Calculated properties

crystal  space group  system  method  remark  energy of formation [eV]  measured
AgNa3S2  Ibam  neutral S vacancy defect, 24-atom cell, from the pure elements  MACE-MPA-0+D3(BJ) (machine-learned potential)  -  3.85  -
Ge3N4  I-43d  neutral interstitial H atom, 28-atom cell, Ge-rich  PBE  -  1.36  -
Cu2NF  P-4m2  neutral N vacancy defect, 32-atom cell, from the pure elements  PBEsol  -  -1.25  -
Hg3CdTe4  P-43m  neutral Cd vacancy defect, 32-atom cell, from the pure elements  PBEsol  doubtful  1.77  -
PbSn3O8  Cmmm  neutral O vacancy (site 2 of 3), 24-atom cell, from the pure elements  vdW-DF-cx  -  2.37  -
AlGa3In2N6  P3m1  neutral antisite Al on the In sublattice (site 1 of 2), 36-atom cell, from the pure elements  LAK  doubtful: it includes the strain energy of another functional's geometry  -3.35  -
SnTaS4  P2/m  neutral interstitial Sn, 24-atom cell, from the pure elements  PET-MAD-S 1.6 (machine-learned potential)  doubtful: it includes the strain energy of another functional's geometry  1.21  -
CaAg  Cmcm  neutral Ca interstitial, 24-atom cell, Ca-rich  r²SCAN+D3(BJ)  doubtful: it includes the strain energy of another functional's geometry  1.55  -
zinc-blende AlAs  -  neutral antisite As on the Al sublattice, 54-atom cell, Al-rich  PBEsol  doubtful: it includes the strain energy of another functional's geometry  3.03  -
SnSr2S4  Ama2  neutral Sr vacancy defect (7-fold site), 28-atom cell, from the pure elements  WC  doubtful: it includes the strain energy of another functional's geometry  6.03  -
TiHfSi2  Pmc2_1  neutral interstitial H atom, 32-atom cell, from the pure elements  rSCAN  doubtful: it includes the strain energy of another functional's geometry  0.23  -
ZrTiSe3Te  Pm  neutral Se vacancy (site 2 of 3), 24-atom cell, from the pure elements  PBE+D3(BJ)  -  2.39  -
Te-I  -  neutral vacancy, under +1% of biaxial strain in the (0001) plane, 27-atom cell, from the pure elements  LDA  doubtful: it includes the strain energy of another functional's geometry  1.38  Te (P3121): vacancy formation energy = 0.8 eV (single crystal, approximate, from quenched-in acceptor concentration attributed to vacancies, quenching)
Pb5S2Se3  C2/m  neutral Se vacancy (site 2 of 2), 30-atom cell, from the pure elements  PBEsol  doubtful  1.84  -
Pd2SrAsP  I4mm  neutral interstitial Sr, 25-atom cell, from the pure elements  PET-MAD-S 1.6 (machine-learned potential)  -  3.01  -
Sb4S3Te3  Cm  neutral interstitial H atom, 30-atom cell, from the pure elements  PBE+D3(BJ)  -  1.22  -
Al3Cu2  P-3m1  neutral Al vacancy defect (6-fold site), 45-atom cell, Al-rich  PET-OMat-S (machine-learned potential)  -  0.40  -
SnCdNa2  P6_3/mmc  neutral antisite Cd on the Na sublattice, 32-atom cell, from the pure elements  PBE  doubtful: it includes the strain energy of another functional's geometry  0.85  -
Mo2W2Ge3Si5  Pm  neutral antisite Ge on the Mo sublattice (next to 3 Ge and 7 Si), 24-atom cell, from the pure elements  PBEsol  -  5.12  -
ReTiGe  P31m  neutral Ge vacancy defect (6-fold site), 27-atom cell, from the pure elements  rSCAN  doubtful: it includes the strain energy of another functional's geometry  3.45  -
hexagonal perovskite NiRbCl3  -  neutral Rb vacancy defect, 30-atom cell, from the pure elements  PET-OMat-S (machine-learned potential)  -  3.69  -
B1 ScN  -  neutral Sc vacancy defect, 32-atom cell, Sc-rich  PBE  -  9.19  -
NbTiSi4  F222  neutral Ti vacancy defect, 36-atom cell, from the pure elements  PET-OMat-S (machine-learned potential)  -  4.06  -
ZnHgMg2O4  Amm2  neutral Zn vacancy defect, 32-atom cell, from the pure elements  r²SCAN+rVV10  doubtful: it includes the strain energy of another functional's geometry  6.01  -